DFT results

TlAu31S16(01-12) surface (R-3m, no. 166) / DFT (r2SCAN) (remark: perhaps lowered by a distortion) / specific surface energy 0.45 J m⁻²
BiAlTeO6(10-12) surface (P-31c, no. 163) / r2SCAN+rVV10 / specific surface energy 1.11 J m⁻²
NiRhAs(112) surface (P4/nmm, no. 129), NM calculation / DFT (r2SCAN) / specific surface energy 1.58 J m⁻²
rock-salt ScSb(100) surface / r2SCAN+rVV10 / specific surface energy 0.75 J m⁻²
Ba3Fe3N5 (P-1), (1-10) surface / DFT (r2SCAN) / specific surface energy 0.61 J m⁻²
BiIn4Te3 (I4/mmm), (001) surface / r2SCAN+rVV10 / specific surface energy 0.40 J m⁻²
ZrAsS (P4/nmm), (111) surface / r2SCAN+rVV10 / specific surface energy 0.68 J m⁻²
Ta5GaSn2 (I4/mcm), (321) surface / DFT (r2SCAN) / specific surface energy 1.98 J m⁻²
ZrSn2F8(11-1) surface (P-1, no. 2) / r2SCAN+rVV10 / specific surface energy 0.26 J m⁻²
ZrS(10-10) surface (P6_3/mmc, no. 194) / r2SCAN+rVV10 / specific surface energy 1.50 J m⁻²
AlSn16(BF4)7F28(100) surface (Cm, no. 8) / r2SCAN+rVV10 / specific surface energy 0.19 J m⁻²
AuIn(211) surface (Pnma, no. 62) / RPBE / specific surface energy 0.37 J m⁻²
Fe3Al2B2(111) surface (Cmmm, no. 65), NM calculation / DFT (r2SCAN) / specific surface energy 2.00 J m⁻²
YZrCo7(01-15) surface (R-3m, no. 166) / DFT (r2SCAN) / specific surface energy 2.21 J m⁻²
ordered Tl3Cd0.125Zn0.875Cl5(112) surface (I-4m2, no. 119) / DFT (r2SCAN) / specific surface energy 0.16 J m⁻²
BaZnGa3 (I4mm), (100) surface / DFT (r2SCAN) / specific surface energy 0.79 J m⁻²
ordered Mg0.5Cd0.4375Zn0.0625Te0.25Se0.75(-121) surface (P1, no. 1) / DFT (r2SCAN) / specific surface energy 0.41 J m⁻²
Na8Tl7Ni8(BF4)F44 (P1), (-111) surface / DFT (r2SCAN) / specific surface energy 0.41 J m⁻²
WRu2 (I41/amd), (112) surface / DFT (r2SCAN) / specific surface energy 3.02 J m⁻²
Tb2ZrAl9(001) surface (P4/mmm, no. 123) / DFT (r2SCAN) / specific surface energy 1.32 J m⁻²
HgHfS2(0001) surface (P2/m, no. 10) / r2SCAN+rVV10 / specific surface energy 0.20 J m⁻²
As4S4 (C2/c), (201) surface / DFT (r2SCAN) / specific surface energy 0.06 J m⁻²
Cu2ZnGeTe3S(010) surface (Cm, no. 8) / DFT (r2SCAN) / specific surface energy 0.41 J m⁻²
LiHf7N8 (Fm-3m), (100) surface / DFT (r2SCAN) / specific surface energy 1.55 J m⁻²
ordered Ba0.5Ca0.5TiO3(010) surface (Amm2, no. 38) / DFT (r2SCAN) (remark: may be polar) / specific surface energy 3.55 J m⁻²
chalcopyrite NaPN2(100) surface / r2SCAN+rVV10 / specific surface energy 1.95 J m⁻²
L21 Ni2ZrIn(331) surface, NM calculation / DFT (r2SCAN) / specific surface energy 1.82 J m⁻²
Tb2PtZn(331) surface (Fm-3m, no. 225) / DFT (r2SCAN) / specific surface energy 1.17 J m⁻²
Tm13In2(10-1) surface (C2/m, no. 12) / DFT (r2SCAN) / specific surface energy 1.11 J m⁻²
Hf3Cd3O(311) surface (Fd-3m, no. 227) / r2SCAN+rVV10 / specific surface energy 1.54 J m⁻²
HfTc2Sb (Fm-3m), (311) surface / r2SCAN+rVV10 / specific surface energy 2.23 J m⁻²
LaNi4Si (Cmmm), (110) surface, no spin / DFT (LDA) / specific surface energy 1.87 J m⁻²